Calculated properties

Compound	Space group	Theory	Electron effective mass [m_e]
CsMnRuCl6	P312	r2SCAN+U+rVV10	10.00
BaCo(SeO₃)₂	C2/c	r2SCAN+U	8.00
Na2PdO2	Cmc21	r2SCAN	1.80
La₈GaAl₇O₂₄	Pm3̄m	r2SCAN	0.60
Na2S2O6·2H2O	Pnma	r2SCAN	1.90
Rb3Pm3ZrS8	R-3m	r2SCAN+rVV10	0.69
MgCdS₂	Pna2₁	r2SCAN	0.26
LaYO₂Se	P2₁/m	r2SCAN	1.10
Li2Pd3O4	Immm	r2SCAN	1.60
rhombohedral BaBiO₃	-	r2SCAN	0.26
Li2SrCu2N2	I41/amd	r2SCAN	0.29
C10H8ClNO	P-1	r2SCAN+rVV10	7.40
CdSbO2F	P21/m	r2SCAN+rVV10	1.30
FrAm(PO4)2	C2/m	r2SCAN	3.80
SrCaF₄	R3̄m	r2SCAN	0.55
Sr₂NiWO₆	C2/m	r2SCAN+U	3.10
Rb₂AgAmBr₆	C2/m	r2SCAN+rVV10	4.00
NiInF₆	P1̄	r2SCAN+U	7.00
galaxite (MnAl₂O₄)	-	r2SCAN+U	0.39
Tl2VF6	Immm	r2SCAN+U	8.30
Co₃(N₂H₄)₂(N₃)₆	P2₁/c	r2SCAN	11.00
SrFe₃(PO₄)₃	Imma	r2SCAN+U	32.00
C24H22FeN4O2	P-1	r2SCAN+rVV10	4.10
Ca3Co2O7	Cc	r2SCAN+U	4.80